Simulation summary

tetragonal NaAlTe<sub>2</sub> (P-4m2, #115); r2SCAN; net magnetic moment μ: 0.00 μB/atom